Q: What does DFT (LDA) give for cubic RuAu7 (Fm-3m)?
A: The density of states within about 0.2 eV of the Fermi level is 0.925 states/eV per atom.

Q: What does DFT (LDA) give for trigonal Mg2Y3Al (P-3m1)?
A: The density of states within about 0.2 eV of the Fermi level is 0.978 states/eV per atom.

Q: What does HISS give for rhombohedral Ta2W5 (R-3m)?
A: The density of states within about 0.2 eV of the Fermi level is 0.286 states/eV per atom.

Task: estimate the MGGAC result for monoclinic HfZr2O (C2).
Answer: density of states within about 0.2 eV of the Fermi level 0.544 states/eV per atom